DFT results

Task: estimate the DD-RSH-CAM result for F in an interstitial position in cubic scandium oxide.
Answer: distance from the F atom to its nearest neighbour, Sc (charge -1) 2.16 Å